In experiments on YVO4 (I41/amd), the band gap is 3.7 eV (host lattice of activated phosphor). scheelite-type yttrium orthovanadate in I41/a was studied in GW (G0W0@PBEsol), where its calculated bandgap energy equals 4.76 eV.
Within r2SCAN, HfZrTi2O8 in C222 ((100)-plane biaxial strain: -2%) is found to have a calculated direct gap Eg,dir of 2.596 eV.